Si, neutral Li interstitial defect, supercell size: 32 atoms, reference: pure elements / SCAN (remark: doubtful: it includes the strain energy of another functional's geometry) / energy of formation: 0.42 eV
2H-MoTe2 (P6_3/mmc), neutral vacant Te site, 24-atom simulation cell, Te-rich chemical potentials / rev-vdW-DF2 / energy of formation: 2.89 eV
Zr2GeSiO8 (Cmm2), neutral O vacancy (site 4 of 4), 24-atom cell, from the pure elements / DFT (LDA) (remark: doubtful: it includes the strain energy of another functional's geometry) / energy of formation: 4.98 eV
Ge2 S1 Se1, neutral vacant Ge site (next to 2 S and 1 Se) in a sheet, supercell size: 36 atoms, reference: pure elements / PET-OMat-S (machine-learned potential) (remark: doubtful: it relaxed to a cell whose proportions differ from the given one's by over 8%) / energy of formation: 0.86 eV
CaBe2Ge2 (P4/nmm), neutral Ge vacancy (4-fold site), 30-atom cell, from the pure elements / MACE-MPA-0 (machine-learned potential) / energy of formation: 0.72 eV
Co1 Ni1 Pt2 Si4 (Pm), neutral vacant Si site (site 2 of 4), supercell size: 32 atoms, reference: pure elements / MACE-MPA-0 (machine-learned potential) / energy of formation: 2.09 eV
Ge1 Si1 Ti1 (F222), neutral vacant Ti site (next to 6 Ge and 4 Si), supercell size: 36 atoms, reference: pure elements / DFT-PBEsol / energy of formation: 3.72 eV
S7 Se1 Ta2 W2 (P3m1), neutral Se antisite on the S site (site 7 of 7), supercell size: 36 atoms, reference: pure elements / optB88-vdW (remark: doubtful: it includes the strain energy of another functional's geometry) / energy of formation: 0.88 eV
GeSi3 (R3m), neutral Si vacancy (next to 1 Ge and 3 Si), 28-atom cell, Ge-rich / SevenNet-0 (machine-learned potential) / energy of formation: 2.12 eV
O8 Ti1 Zr3 (I-42m), neutral Ti self-interstitial, supercell size: 24 atoms, reference: pure elements / DFT-PBE (remark: doubtful: it includes the strain energy of another functional's geometry) / energy of formation: 1.65 eV
rutile MgF2 (P4_2/mnm), neutral vacant Mg site, 24-atom simulation cell, Mg-rich chemical potentials / DFT-PBE / energy of formation: 12.62 eV
Al3 As1 Sb2 (P-4m2), neutral H interstitial defect, supercell size: 24 atoms, reference: pure elements / DFT-PBE / energy of formation: 1.49 eV
Ga1 In1 Se2 (P4/mmm), neutral vacant In site, supercell size: 32 atoms, reference: pure elements / MACE-MPA-0 (machine-learned potential) / energy of formation: 0.07 eV
Nb1 O5 Ta1 (P2_1/m), neutral vacant Ta site, supercell size: 28 atoms, reference: pure elements / DFT-PBEsol (remark: doubtful: it includes the strain energy of another functional's geometry) / energy of formation: 17.65 eV
CdZn3O4 (P3m1), neutral Cd vacancy, 32-atom cell, from the pure elements / DFT-PBE / energy of formation: 4.22 eV
Mg1 O2 Zn1 (Cm), neutral vacant O site (site 5 of 8), supercell size: 32 atoms, reference: pure elements / DFT-r2SCAN / energy of formation: 5.24 eV
Ga2AlP2As (P3m1), neutral As vacancy, 24-atom cell, from the pure elements / PBE+D3 (remark: doubtful: it includes the strain energy of another functional's geometry) / energy of formation: 2.86 eV
Se7 Te1 W4 (Pm), neutral Te antisite on the Se site (site 7 of 7), supercell size: 24 atoms, reference: pure elements / rSCAN (remark: doubtful: it includes the strain energy of another functional's geometry) / energy of formation: 1.07 eV
trigonal PtBi2 (P31m), neutral vacant Bi site (site 1 of 3), 27-atom simulation cell, Pt-rich chemical potentials / MACE-MPA-0 (machine-learned potential) / energy of formation: 0.77 eV
C5 Ge1 Si6 (P31m), neutral Si antisite on the C site (site 2 of 2), supercell size: 36 atoms, reference: pure elements / DFT-r2SCAN / energy of formation: 2.28 eV
Mo2CuAl5 (P4/mmm), neutral Al vacancy (next to 6 Al, 2 Cu and 4 Mo), 32-atom cell, from the pure elements / PET-MAD-S 1.6 (machine-learned potential) / energy of formation: 2.46 eV
PtMoTe4 (P-6m2), neutral Te vacancy (next to 3 Mo), 24-atom cell, from the pure elements / rev-vdW-DF2 / energy of formation: 3.21 eV
Co (I4/mmm), neutral vacancy, +2.4% biaxial (001) strain, 27-atom supercell, elemental reference states / SevenNet-0 (machine-learned potential) / energy of formation: 0.99 eV; vs measured: Co (P63/mmc): vacancy formation energy 1.34 eV (positron angular correlation)
Al, neutral Al self-interstitial, supercell size: 36 atoms, reference: pure elements / MACE-MPA-0 (machine-learned potential) / energy of formation: 2.43 eV